Calculated properties

Q: What does r²SCAN molecular dynamics give for the recoil ejection of H from the surface of amorphous SiO2 with 2.1 OSiMe3 and 2.1 OH per nm² (one trajectory with 4.964 eV imparted along the outward normal to the topmost atom, H, held to the surface by 1 H-C bond, 1.45 nm² surface cell at 0 K) (remark: a learned potential made the glass)?
A: The local magnetic moment in the atomic spheres of the H at 1.86 fs is 0.00 Bohr magnetons, the local magnetic moment in the atomic spheres of the H at 4.44 fs is 0.00 Bohr magnetons, the local magnetic moment in the atomic spheres of the H at 8.74 fs is 0.32 Bohr magnetons, the local magnetic moment in the atomic spheres of the H at 20 fs is 0.37 Bohr magnetons and the local magnetic moment in the atomic spheres of the H at 42.08 fs is 0.38 Bohr magnetons.

Q: What does HSE give for Co on Si's site in diamond cubic Si (space group Fd-3m) (charge -1, spin 1, about Cs symmetry, nucleus: Si with 1 Co at 2.33 Å and 3 Si at 2.34 to 2.37 Å, 2.33 Å from the atom with the most spin) (remark: rough, as it's sensitive to the k-mesh; the isotropic part lacks core polarization)?
A: The smallest-magnitude principal value of the ²⁹Si hyperfine tensor is 50.8 MHz, the middle principal silicon-29 HFC value by magnitude is 51.9 MHz and the ²⁹Si principal hyperfine coupling constant of largest magnitude is 83.1 MHz.

Q: What does LAK on r²SCAN geometries give for a Zn atom (with a share of the trapped electrons; neighbours O at 2.01, 2.01 and 2.22 Å; nearest metal Ga at 2.48 Å; 3.75 Å from the defect) at interstitial H (charge -1; as a hydroxyl; nearest metals Ga at 2.4 Å, Ga at 2.5 Å, Zn at 2.8 Å, Ga at 2.9 Å and Ga at 3.1 Å) in InGaZnO$_4$ in the amorphous state (remark: such values missed their lab check; a learned potential made the glass; metals trap two of the electrons, and in HSE06 such forms are almost never as stable as charge +1)?
A: The nuclear quadrupole coupling constant C_Q of ⁶⁷Zn is 27.9 MHz and the EFG asymmetry parameter η is 0.70.

Task: estimate the B3LYP-D4/C-PCM result for the first intermediate (INT1) in the aqueous reaction of H$_3$PO$_4$ with Si(OH)F$_2$-NHSiH$_3$ (silicon nitride cluster model, Si-N scission) (3 further explicit waters, etchant at 1 mol/L, associative path; at this point: adduct).
Answer: Si–N(leaving group) distance 1.713 angstrom